DFT results

* Pa2SeBr8 [C2/m]: r²SCAN+rVV10 atomic volume 39.9 Å^3/atom
* Ag2RbF6 [P4/mmm]: r2SCAN atomic volume 16.7 Å^3/atom
* NbTa3Ti [C2/m]: r2SCAN atomic volume 17.8 Å^3/atom
* Rb2TaI6O18 [R-3]: r2SCAN atomic volume 16.4 Å^3/atom